compound  symmetry  method  result
BiCuOS  P4/nmm, No. 129  DFT-HSE06  total magnetic moment per atom 0.00 Bohr magnetons per atom
HgCd2Br6  C222  DFT-HSE06  calculated E_g (direct) 3.08 eV